Simulation summary

formula	symmetry	method	bulk modulus [GPa]
Ca2AgAuTi4O12	P42/nmc	r²SCAN	195